Calculated properties

beta-GaSe, (0001) in-plane biaxial strain of +1.6% by PBE+D3(BJ) => E_strained − E_unstrained 3.834 meV per atom, mean in-plane stress σ∥ (positive = tensile) 1.646 GPa
rhombohedral MgGeO3 (R32, no. 155), (11-20) in-plane biaxial strain of +1.6% by rigid-ion Morse (force field) => E_strained − E_unstrained 5.642 meV per atom, mean in-plane stress σ∥ (positive = tensile) 5.613 GPa
CrSi2 (P6422), -0.75% biaxial strain in the (0001) plane by LDA => E_strained − E_unstrained 1.874 meV per atom, mean in-plane stress σ∥ (positive = tensile) -3.612 GPa
monoclinic ordered In0.5Al1.5O3 (Cm, no. 8), (001) in-plane biaxial strain of -0.8% by GGA-PBEsol => E_strained − E_unstrained 0.829 meV per atom, mean in-plane stress σ∥ (positive = tensile) -1.607 GPa